First-principles data

compound & theory & remark & energy of the proposed path's top above the adsorbed reactant [eV] & energy of the proposed path's top relative to the gas-phase reactant [eV] \\
\hline
splitting of Mo(CH2CHCHCH2)3* into co-products Mo(CH2CHCHCH2)2* and CH2CHCHCH2* on the (110) face of molybdenum & rev-vdW-DF2 & this method missed its lab check; the barrier may be far too high, as the path may not begin at the reactant's lowest pose; no saddle, as the path falls straight to the products & 0.90 & -5.31 \\